Zr<sub>4</sub>SiC<sub>2</sub>(10-10) surface in P6<sub>3</sub>/mmc by r2SCAN -> workfunction 3.20 eV
Hf7N8 in P-1, (212) surface by r2SCAN -> workfunction 2.19 eV
Ni<sub>3</sub>CoSi<sub>8</sub>(100) surface in Pm-3m, nonmagnetic calculation by r2SCAN -> workfunction 4.64 eV
HoHfB4 in P6/mmm, (11-24) surface by r2SCAN -> workfunction 3.47 eV
Sc<sub>5</sub>SbTe<sub>4</sub>(110) surface in I4/m by r²SCAN+rVV10 -> workfunction 3.23 eV
Ni<sub>2</sub>Fe<sub>3</sub>(101) surface in I4/mmm by r2SCAN -> workfunction 4.17 eV
Y<sub>6</sub>C<sub>2</sub>N(10-1) surface in C2/m by r²SCAN+rVV10 -> workfunction 3.28 eV
AuMg<sub>6</sub>(112) surface in Cmcm by r2SCAN -> workfunction 3.59 eV
Pt<sub>8</sub>Zr(411) surface in I4/mmm by r2SCAN -> workfunction 5.16 eV
B2 ScPt in Pm-3m, (211) surface by r2SCAN -> workfunction 3.42 eV
Gd<sub>2</sub>NaTe<sub>3</sub>(011) surface in Immm by r2SCAN -> workfunction 2.62 eV
MoP in P-6m2, (11-22) surface by r2SCAN -> workfunction 4.54 eV
RhLaGe<sub>2</sub>(110) surface in Cmcm by r2SCAN -> workfunction 3.14 eV
CuLa<sub>4</sub>(110) surface in I4/m by r2SCAN -> workfunction 2.92 eV
Zr<sub>2</sub>Se(10-12) surface in P6<sub>3</sub>/mmc by r2SCAN -> workfunction 3.57 eV
BaPt5Ge2 in Immm, (110) surface by r2SCAN -> workfunction 3.62 eV
Pd<sub>2</sub>PbO<sub>4</sub>(100) surface in I4<sub>1</sub>/a by r2SCAN -> workfunction 6.20 eV
In<sub>3</sub>BiTe<sub>2</sub>(211) surface in I4/mmm by r²SCAN+rVV10 -> workfunction 4.43 eV
Co<sub>3</sub>Fe<sub>4</sub>(11-20) surface in R-3m by r2SCAN -> workfunction 4.88 eV
Al<sub>4</sub>RhCaSi<sub>2</sub>(101) surface in P4/mmm by r2SCAN -> workfunction 3.40 eV
Sn<sub>2</sub>AgSc(111) surface in P4/mmm by r2SCAN -> workfunction 4.15 eV
Bi<sub>3</sub>Au(10-11) surface in R-3m by r²SCAN+rVV10 -> workfunction 4.12 eV
BiBa<sub>3</sub>O(110) surface in Pm-3m by r²SCAN+rVV10 -> workfunction 2.56 eV
SnNbHf<sub>2</sub>(110) surface in Cmcm by r2SCAN -> workfunction 4.03 eV
TaScGe(001) surface in P4/nmm by r²SCAN+rVV10 -> workfunction 2.68 eV
NiMnAs(101) surface in Pnma by r2SCAN -> workfunction 4.08 eV
SnTi<sub>3</sub>(210) surface in Pm-3n by r2SCAN -> workfunction 4.02 eV
PdCu5Al2 in Pbam, (041) surface by r2SCAN -> workfunction 4.83 eV
AlNi<sub>2</sub>Y<sub>2</sub>(112) surface in Immm, nonmagnetic calculation by r2SCAN -> workfunction 3.54 eV
CuTi<sub>4</sub>O<sub>2</sub>(130) surface in Cmcm by r2SCAN -> workfunction 3.54 eV
SnLa<sub>3</sub>Te<sub>2</sub>(10-1) surface in C2/c by r²SCAN+rVV10 -> workfunction 3.19 eV
Hf<sub>3</sub>MgN<sub>4</sub>(31-1) surface in C2/m by r2SCAN -> workfunction 1.90 eV